DFT results

diamond cubic silicon [Fd-3m], substitutional platinum atom paired with the lithium interstitial, charge -1, spin 1, about Cs symmetry, nucleus: Si with 4 Si at 2.35 to 2.37 Å, 3.72 Å from the atom with the most spin, mean of 2 alike
functional: DD-PBE0 on HSE06 geometries
remark: the ground state is unsure; sensitive to the k-mesh
net spin within the atom's Voronoi cell: 0.041 electrons

4H-SiC [P63mc], Cd on Si's site, 4H polytype, charge +1, spin 3/2, on the hexagonal site of Si, about C3v symmetry, nucleus: Si with 4 C at 1.86 to 1.88 Å, 1.86 Å from the atom with the most spin, mean of 3 alike, the lower in isotropic coupling's size of 2 such
functional: HSE
net spin within the atom's Voronoi cell: 0.006 electrons
N$_{s}$↑ − N$_{s}$↓ in the atom's PAW sphere: -0.002 electrons
PAW-sphere p spin population of the atom: -0.005 electrons
atomic d spin population ρ$_{d}$ (PAW sphere): 0.009 electrons

baddeleyite-type hafnium dioxide, hafnium-site tungsten paired with an oxygen monovacancy, charge -2, spin 1, on the O site with 3 Hf at a mean 2.08 Å, about C1 symmetry, nucleus: Hf with 7 O at 2.04 to 2.25 Å, 3.83 Å from the atom with the most spin
functional: r²SCAN on HSE06 geometries
remark: the ground state is unsure
net spin within the atom's Voronoi cell: 0.006 electrons

wurtzite aluminum nitride [P6$_{3}$mc], aluminum-site scandium paired with aluminum-site titanium, charge 0, spin 1/2, about Cs symmetry, nucleus: Al with 4 N at 1.88 to 1.91 Å, 2.98 Å from the atom with the most spin, mean of 2 alike
functional: r²SCAN on HSE06 geometries
net spin within the atom's Voronoi cell: 0.003 electrons

ordered Hf$_{0.5}$Zr$_{0.5}$O$_{2}$ [Pc], hafnium-site scandium paired with hafnium-site scandium, polar orthorhombic phase, Hf and Zr in alternate (001) planes, charge -1, spin 1/2, about C1 symmetry, nucleus: Sc with 7 O at 2.11 to 2.31 Å, part of the defect, 2.15 Å from the atom with the most spin
functional: PBEsol on HSE06 geometries
remark: this charge is never the stable one
net spin within the atom's Voronoi cell: -0.011 electrons

HfSiO4 [I41/amd], Co on Hf's site, charge -3, spin 1, about C2v symmetry, nucleus: Hf with 8 O at 2.00 to 2.36 Å, 3.4 Å from the atom with the most spin, mean of 2 alike
functional: PBEsol on HSE06 geometries
net spin within the atom's Voronoi cell: -0.017 electrons

monoclinic zirconium oxide [P2$_{1}$/c], oxygen-site fluorine paired with zirconium-site yttrium, charge -1, spin 1/2, on the O site with 3 Zr at a mean 2.09 Å, about C1 symmetry, nucleus: Zr with 6 O at 2.09 to 2.30 Å and 1 F at 2.18 Å, with the most spin
functional: r²SCAN on HSE06 geometries
net spin within the atom's Voronoi cell: 0.296 electrons

beta-Si3N4 [P63/m], Ge on Si's site next to Hf on Si's site, charge -1, spin 1/2, about C1 symmetry, nucleus: Si with 4 N at 1.65 to 1.75 Å, 3.06 Å from the atom with the most spin
functional: r²SCAN on HSE06 geometries
remark: this charge is never the stable one
net spin within the atom's Voronoi cell: 0.015 electrons

hexagonal lanthanum(III) oxide [P-3m1], lanthanum-site zirconium, charge 0, spin 1/2, about Cs symmetry, nucleus: La with 7 O at 2.36 to 2.69 Å, 4.02 Å from the atom with the most spin, mean of 2 alike
functional: PBEsol on HSE06 geometries
remark: this charge is never the stable one
net spin within the atom's Voronoi cell: 0.008 electrons